First-principles data

## pristine Cu(111), reaction C2H5S* → C2H5* + S* at a full inhibitor layer of ethanethiol (bound by EtSH → C2H5S* + ½ H2; 6.1 per nm²), 1.48 nm² cell
transition-state theory on optB88-vdW//r2SCAN+rVV10 results
remark: r2SCAN+rVV10 missed its lab check on layers' densities and losses; a higher saddle may lie on the way; a surface atom is also pulled from its site
log10 of the rate constant of the forward reaction in s⁻¹ (250 °C): 3.7

## reaction Si(OH)3-OHf(OH)3 + OH⁻ (aqueous Si–O cleavage, Hf silicate cluster model), 3 further explicit waters, etchant at 1 mol/L, associative path
ωB97M-V/C-PCM//B3LYP-D4 results
remark: this method missed its lab check; the change with temperature is unreliable; the metal has fewer neighbors than in many solids, so may react far more easily than its film; the metal may hold too few waters; forms with a further bridge, which can be much lower, were left out
log10 of the Eyring rate per bond in s⁻¹ (80 °C, 1 mol/L of etchant): 0.9

## gas-phase reaction GeMe3(tBu) → GeHMe3 + Me2C=CH2
PBE0-D3(BJ) results
remark: not checked against measurements
activation enthalpy at 298 K (one step): 385.3 kJ/mol
activation entropy at 298 K and 1 bar (one step): 14 J/(mol K)

## orthorhombic HfO2 in Pca2_1, #29, Mo-on-Hf substitution
r2SCAN with HSE06 band edges results
zero phonon line (electron capture at charge +1): 3.47 eV
relaxation energy (electron capture at charge +1): 0.93 eV
mean phonon energy (electron capture at charge +1): 77 meV
lower bound on the Huang Rhys factor (electron capture at charge +1): 12.1
classical barrier to nonradiative capture (electron capture at charge +1): 1.74 eV
emission width at 300 K (electron capture at charge +1): 0.66 eV

## gas-phase ion-pair formation e⁻ + Rh(acac)(CO) → Rh(CO)⁺ + acac⁻ + e⁻, acac: acetylacetonato
B2GP-PLYP-D3(BJ)//ωB97X-D3(BJ) results
remark: not checked against measurements
thermochemical threshold energy at 0 K: 8.66 eV

## gas-phase reaction MoOF4 + Si(OH)2(OSiH3)2 → Mo(OSi(OH)(OSiH3)2)(OH)F4, second reactant: a molecular model of a geminal silanol; surface modeled: silica
transition-state theory with Eckart tunneling on PBE0-D3(BJ)//ωB97X-D3(BJ) results
remark: not checked against measurements
log10 of the rate constant in cm³ molecule⁻¹ s⁻¹ (100 °C, high-pressure limit): -26.9
log10 of the rate constant in cm³ molecule⁻¹ s⁻¹ (200 °C, high-pressure limit): -24.8
log10 of the rate constant in cm³ molecule⁻¹ s⁻¹ (300 °C, high-pressure limit): -23.3
log10 of the rate constant in cm³ molecule⁻¹ s⁻¹ (400 °C, high-pressure limit): -22.3

## amorphous SiO2 with 4.1 OH per nm², reaction O-[C4H12NSi]* + Hf(NMe2)4 → O-Hf(NMe2)3* + [C4H12NSi]NMe2 (Hf(NMe2)4 = tetrakis(dimethylamido)hafnium) at a full inhibitor layer of bis(dimethylamino)dimethylsilane (bound by SiMe2(NMe2)2 + H* → SiC4H12N* + C2H7N; 2.1 per nm²), less one molecule per cell,, 1.45 nm² cell
optB88-vdW//r2SCAN+rVV10 results
remark: not checked against measurements; one patch of a glass that a learned potential made; the reference layer relaxed to a lower form; the slab has a lower form
transition-state energy (relative to the separated reactants): 0.47 eV
activation barrier (from the adsorbed state): 1.59 eV
reaction energy (from the separated reactants to the adsorbed products): -1.12 eV
reaction energy (from the separated reactants to the separated products): -0.42 eV

## β-Si3N4(0001) with 6.0 NH2 and 6.0 NH per nm², etch step (*N)2(*NH)SiF + H2O(g) → (*N)2SiF(OH)···*NH2 (H2O adding across the Si-N back bond (to *NH); biaxially strained by -4%), 1.38 nm² cell
transition-state theory on HSE06-D3(BJ)//r2SCAN+rVV10 results
remark: r2SCAN+rVV10 missed its lab check on barriers
log10 of the rate of crossing the barrier in s⁻¹ (from the gas at 1 Torr, per free site, 25 °C): -24.1
log10 of the rate of crossing the barrier in s⁻¹ (from the gas at 1 Torr, per free site, 250 °C): -13.1
log10 of the rate of crossing the barrier in s⁻¹ (from the gas at 1 Torr, per free site, 600 °C): -7.2
log10 of the rate constant of crossing the barrier in s⁻¹ (from the adsorbed state, 25 °C): -20.7
log10 of the rate constant of crossing the barrier in s⁻¹ (from the adsorbed state, 250 °C): -7.1
log10 of the rate constant of crossing the barrier in s⁻¹ (from the adsorbed state, 600 °C): 0.1

## hexagonal La2RhSi3 in P6/mmm, #191, r2SCAN structure
r2SCAN + spin-orbit coupling + Boltzmann transport with a constant mean free path results
remark: not checked against measurements
transverse orbital magnetoresistance Δρ/ρ (averaged over three axes, with field times mean free path at 100 T nm): 4.2 %
transverse orbital magnetoresistance Δρ/ρ (averaged over three axes, with field times mean free path at 1000 T nm): 93 %
longitudinal orbital magnetoresistance Δρ/ρ (averaged over three axes, with field times mean free path at 100 T nm): 2.3 %
longitudinal orbital magnetoresistance Δρ/ρ (averaged over three axes, with field times mean free path at 1000 T nm): 33 %

## ZnF2(110), ligand transfer F* + TiCl4 → Cl* + TiFCl3, which hands Cl to a top Zn atom (originally bonded to 5 F), 1.65 nm² cell
HSE06-D3(BJ)//r2SCAN+rVV10 results
remark: not checked against measurements
adsorption energy before reaction (negative if bound): -1.44 eV
reaction energy (from the separated reactants to the separated products): -0.40 eV
reaction energy (from the separated reactants to the adsorbed products, before desorption): -0.70 eV
desorption energy of the gaseous product: 0.30 eV

## gas-phase ligand exchange TiCpCl3 + Si2H6 → TiHCpCl2 + SiH3SiH2Cl
ωB97X-D3(BJ) results
Ti-H distance (new bond in the first product): 1.65 Å
Ti-H Mayer bond order (new bond in the first product): 0.93
Hirshfeld charge on the Ti in the first product: 0.33 e
Si-Cl distance (new bond in the second product): 2.06 Å
Si-Cl Mayer bond order (new bond in the second product): 1.11
Hirshfeld charge on the Si at the reaction site in the second product: 0.25 e

## two-atom system of uncharged Ti and Ru in free space, lowest electronic state found, relative to the separate atoms
scalar-relativistic MP2 results
remark: not checked against measurements
interaction energy (0.3 Å apart): 6643.5 eV
interaction energy (0.35 Å apart): 4441.8 eV
interaction energy (0.4 Å apart): 3092.8 eV
interaction energy (0.45 Å apart): 2223.7 eV
interaction energy (0.5 Å apart): 1635.6 eV
interaction energy (0.6 Å apart): 932.0 eV

## gaseous BH(NH3)⁻, doublet, in loosely held pieces, anion of: amminehydridoboron
ωB97X-D3(BJ) results
remark: the ion is at best metastable
zero-point energy: 1.131 eV
lowest harmonic wavenumber: 146 cm-1
highest harmonic wavenumber: 3594 cm-1

## coincidence interface of B20 CoSi(001) with O-terminated α-quartz SiO2(0001), matched at 8:7 surface cells, rotated by 0°, SiO2 strained by 2.9% and 1.8%
RPBE results
remark: not checked against measurements; an idealized interface; a lower structure may exist; the partner has distorted; the bare oxygen-rich face may have a lower form; the interface was relaxed in a higher electronic state; its electronic or magnetic state is unsure
work of cleaving inside the CoSi, leaving its interfacial layer attached: 2.97 J/m²

## amorphous oxide with a metal composition of In:Ga:Zn = 3:1:1, In atom (neighbours O at 2.10, 2.13, 2.15, 2.17 and 2.44 Å; nearest metal Zn at 2.90 Å; 2.28 Å from the defect) at an O vacancy (charge +2; the missing O was bonded to 4 In; nearest metals In at 2.3 Å, In at 2.4 Å, In at 2.5 Å, In at 2.6 Å and In at 3.6 Å)
DFT (r2SCAN) results
remark: not checked against measurements; a learned potential made the glass; without the cell's charged background, about 0.2 eV higher per unit of positive charge; with the core hole its sign may differ
initial-state In 1s binding-energy shift (relative to its element's mean in the defect-free film): 0.91 eV
initial-state In 1s binding-energy shift (relative to the same atom without the defect): 0.79 eV

## low-density a-InGaZnO4 model with ρ = 5.24 g·cm⁻³, O atom (bonded to 1 In and 3 Zn; to 3 Zn without the defect; 3.25 Å from the defect) at interstitial H (charge -1; as a hydroxyl; nearest metals Zn at 2.5 Å, Ga at 2.5 Å, In at 2.6 Å, In at 2.7 Å and Zn at 3.0 Å)
DFT (r2SCAN) results
remark: not checked against measurements; a learned potential made the glass; metals trap two of the electrons, and in HSE06 such forms are almost never as stable as charge +1; includes a lasting rearrangement of the glass; without the cell's charged background, about 0.2 eV higher per unit of positive charge; with the core hole its sign may differ
initial-state O 1s binding-energy shift (relative to its element's mean in the defect-free film): -0.24 eV
initial-state O 1s binding-energy shift (relative to the same atom without the defect): 0.18 eV

## dissociative electron attachment to gas-phase SnCl4(THF) yielding Cl⁻ and SnCl3(THF), thf: tetrahydrofuran
r2SCAN-D4//ωB97X-D3(BJ) results
remark: not checked against measurements
thermochemical threshold energy at 0 K: -0.21 eV

## diamond cubic Si in Fd-3m, Ag on Si's site next to interstitial H, charge -1, spin 1/2, about Cs symmetry, nucleus: H with 1 Si at 1.55 Å and 1 Ag at 1.76 Å, part of the defect, 2.92 Å from the atom with the most spin
hybrid DFT (HSE06) results
remark: not fully relaxed
principal ¹H hyperfine value (smallest in size): 0.31 MHz
principal ¹H hyperfine value (middle in size): 0.81 MHz
principal ¹H hyperfine value (largest in size): -4.06 MHz

## CoSi2 in Fm-3m, jump of one host Si atom into a neighboring Si vacancy, 2.66 Å jump with fractional vector 0, 0, 0.5
r2SCAN + a wind-force scattering model results
remark: this method missed its lab check; may depend on the cell's size; its sign is often wrong in transition metals
electron-wind coefficient K, the wind's effective charge times the resistivity (negative if pushed along the electron flow) (current along the jump): 315 μΩ cm

## cubic diamond (C), Ti interstitial migration, path: the lowest for long-range travel, charge 0
DFT (r2SCAN) results
remark: this method missed its lab check
lowest principal value of the saddle's elastic dipole less the ground state's orientation average (positive if it expands the crystal): -50.2 eV
middle principal value of the saddle's elastic dipole less the ground state's orientation average (positive if it expands the crystal): 25.7 eV
highest principal value of the saddle's elastic dipole less the ground state's orientation average (positive if it expands the crystal): 25.7 eV

## gaseous SnH2(tBu)⁺, cation of: (tert-butyl)dihydridotin
ωB97M-V//ωB97X-D3(BJ) results
ground-state spin multiplicity: 1

## bare RuAl(110), surface Al atom (bonded to 6 Ru and 2 Al, and to Cl and Mo of the adsorbate; level with the adsorbate-free surface's top heavy atom) beside reacted MoCl5 (split into Cl4Mo (on Al and Ru) and Cl (on Al and Ru)), coverage 1.00 per nm²
RPBE ΔSCF on r2SCAN+rVV10 geometries results
remark: its lab check passed, but had no case like this; its calibration, in a metal, may not carry over; other products may be lower
core-level Al 2p3/2 binding energy (from the Fermi level, calibrated to one measured line): 72.31 eV

## amorphous oxide with a metal composition of In:Ga:Zn = 4:1:1, In atom (bonded to 6 O at 2.11 to 2.31 Å), defect-free, quenched sample 2
LAK on r2SCAN geometries results
remark: such values missed their lab check, which had only other elements; a learned potential made the glass
quadrupole coupling C_Q of ¹¹⁵In: 219 MHz

## gas-phase reaction Ga(SiH3)3 → Ga(SiH3)2 + SiH3
ωB97M(2)//PBE0-D3(BJ) results
remark: not checked against measurements
bond dissociation enthalpy at 298 K: 279.5 kJ/mol